First-principles data

Crystal & Symmetry & Case & Functional & Mean distance to the nearest neighbour [Å] & Distance between the film's outermost nuclei [Å] & Shortest distance between two atoms [Å] \\
\hline
InRh₂Ta₂ & I4/mmm & (101) facet, t_film = 9.3 Å & r²SCAN & 2.648 & 8.376 & 2.557 \\